{"formula": "Fm-3m LiI(100) on Pca21 PtGeSe(010)", "xc": "r2SCAN+rVV10", "interfacial work of separation [J/m^2]": 0.579, "smallest cross-interface atomic separation [Å]": 2.57, "interfacial dipole shift [eV]": -0.934}
{"formula": "cubic LaS(100) on top of CsCl-type TiTc(100)", "xc": "r2SCAN+rVV10", "interfacial work of separation [J/m^2]": 2.51, "smallest cross-interface atomic separation [Å]": 2.44, "work function of LaS minus that of TiTc [eV]": -2.25}
{"formula": "body-centered cubic Mo(110)/tetragonal YPO4(100), lattice match 2", "xc": "r2SCAN+rVV10 with HSE06 band edges", "remark": "this method failed a lab check: a barrier's change between two metals on one substrate", "Schottky barrier height for electrons [eV]": 3.28, "Schottky barrier height for holes [eV]": 4.59}
{"formula": "ZrTe(211)", "sg": "I41md, #109", "xc": "r2SCAN", "specific surface energy [J/m^2]": 1.11}
{"formula": "tetragonal TiAl3(001) on top of spinel ZnRh2O4(100)", "xc": "r2SCAN+rVV10", "remark": "this method failed a lab check: work of separation", "interfacial work of separation [J/m^2]": 5.34}
{"formula": "face-centered cubic Au(111) on top of cubic antiperovskite K3OI(100)", "xc": "r2SCAN+rVV10", "smallest cross-interface atomic separation [Å]": 2.22, "interfacial dipole shift [eV]": 3.26}
{"formula": "Al3Cd/a-Al2O3", "xc": "r2SCAN", "remark": "a learned potential made the glass", "separated-electrode WF [eV]": 4.12, "W_sep (unrelaxed) [J/m^2]": 1.34}
{"formula": "Fm-3m TiN(100) on P4/nmm NdOCl(001)", "xc": "r2SCAN+rVV10 with HSE06 band edges", "remark": "this method failed a lab check: a barrier's change between two metals on one substrate; 4f levels left out", "Schottky barrier height for electrons [eV]": 0.780, "Schottky barrier height for holes [eV]": 5.16}
{"formula": "orthorhombic PdSi(011) on top of cubic ZnS(100)", "xc": "r2SCAN+rVV10", "smallest cross-interface atomic separation [Å]": 2.30, "interfacial dipole shift [eV]": 0.743}
{"formula": "1L-PtSe2/1L-MoTe2", "xc": "HSE06 with r2SCAN's spin-orbit shift", "calculated band gap of MoTe2 [eV]": 1.37, "calculated band gap of PtSe2 [eV]": 1.74}
{"formula": "rhombohedral NdAlO3(11-20)/orthorhombic YFeO3(100)", "xc": "r2SCAN+rVV10 with HSE06 band edges", "remark": "4f levels left out", "barrier height for holes going from NdAlO3 to YFeO3 [eV]": -0.569, "barrier height for electrons going from YFeO3 to NdAlO3 [eV]": 1.48}
{"formula": "Zr8Hf3ScCsN16", "sg": "R3m, #160", "xc": "r2SCAN", "G [GPa]": 32, "elastic modulus [GPa]": 84}
{"formula": "cubic BaTe(100)/rhombohedral RbTmO2(0001)", "xc": "r2SCAN+rVV10 with HSE06 band edges", "remark": "4f levels left out", "barrier height for holes going from BaTe to RbTmO2 [eV]": -1.16, "barrier height for electrons going from RbTmO2 to BaTe [eV]": -4.24}
{"formula": "fluorine in copper at 900 K", "xc": "r2SCAN", "Gibbs energy of GB segregation [eV]": -0.860, "lowest site segregation energy ΔE_seg [eV]": -1.23, "solute relaxation volume [Å3]": 0.606}
{"formula": "zinc-blende CoN", "xc": "r2SCAN", "compression modulus [GPa]": 198}
{"formula": "hexagonal MoS2(0001) on top of cubic BaS(100)", "xc": "r2SCAN+rVV10", "interfacial work of separation [J/m^2]": 0.386, "smallest cross-interface atomic separation [Å]": 3.39, "interfacial dipole shift [eV]": 0.558}